compound & functional & local magnetic moment on V excluding 4f moments [Bohr magnetons] \\
\hline
perovskite ErVO$_3$ & r2SCAN+U & 1.52 \\